At the PET-OMAD-S (machine-learned potential) level, silicon on the arsenic site (9-fold site) in CaPd$_{6}$As$_{4}$ [P-6m2] (1 out of 12) shows an energy of substitution of -1.17 eV.

According to PET-OMAD-S (machine-learned potential), Hf substituting for Zr (3-fold site) in Zr3AlC2 MAX phase [P63/mmc] (1 in 24) has an energy of substitution of -0.05 eV.

At the DFT-r2SCAN level, chlorine on the selenium site in rock-salt ScSe [Fm-3m] (1 out of 16) shows an energy of substitution of 1.08 eV.

According to DFT-PBEsol, arsenic on the selenium site (site 4 of 4) in Cd$_{3}$Zn$_{5}$Se$_{4}$Te$_{4}$ [R3m] (1 out of 12) (remark: doubtful: it relaxed to a cell whose proportions differ from the given one's by over 8%) has an energy of substitution of 1.54 eV.

At the DFT-HSE06 level, yttrium on the strontium site in perovskite SrSnO$_{3}$ [Pnma] (1 out of 8) (remark: doubtful: it includes the strain energy of another functional's geometry) shows an energy of substitution of -0.38 eV.

At the r²SCAN+rVV10 level, molybdenum on the manganese site in Y$_{2}$MnPt$_{3}$Si$_{4}$ [P-4m2] (1 out of 4) (remark: doubtful: it includes the strain energy of another functional's geometry) shows an energy of substitution of -2.39 eV.

According to r²SCAN+rVV10, Hf substituting for Ti in TiTa6W [Pm-3] (1 in 4) has an energy of substitution of 0.42 eV.

At the r²SCAN+rVV10 level, cobalt on the platinum site in Ba$_{6}$PtNi [P-31c] (1 out of 4) shows an energy of substitution of 3.60 eV.

At the PET-OMAD-S (machine-learned potential) level, silicon on the aluminum site in Zn$_{7}$Al [Fm-3m] (1 out of 4) shows an energy of substitution of 0.50 eV.

At the PET-MAD-S 1.6+D3(BJ) (machine-learned potential) level, silicon on the aluminum site in Ga$_{5}$AlSb$_{6}$ [Pmm2] (1 out of 4) shows an energy of substitution of 0.95 eV.

At the rev-vdW-DF2 level, Au substituting for Pb (site 1 of 4) in Pb4Sn3S6Se [Cm] (1 in 12) (remark: doubtful: it includes the strain energy of another functional's geometry) shows an energy of substitution of 1.74 eV.

At the DFT-r2SCAN level, selenium on the mercury site in cinnabar (HgS) (1 out of 12) (remark: doubtful: it includes the strain energy of another functional's geometry) shows an energy of substitution of 1.60 eV.

At the DFT-PBEsol level, tin on the silicon site (site 3 of 3) in ordered PdGe$_{0.25}$Si$_{0.75}$ [Pm] (1 out of 12) shows an energy of substitution of 0.35 eV.

According to r²SCAN+rVV10, phosphorus on the tellurium site in NiAs-type MgTe (1 out of 24) has an energy of substitution of 1.77 eV.

According to DFT-PBEsol, yttrium on the barium site (12-fold site) in Ba$_{3}$SrNb$_{2}$O$_{9}$ [P-3m1] (1 out of 9) has an energy of substitution of 0.99 eV.

According to DFT-PBEsol, Mo substituting for U (Mo_U) in LiCaUF8 [I-4, No. 82] (1 in every 4 substituted) (remark: doubtful) has an energy of substitution of 5.63 eV.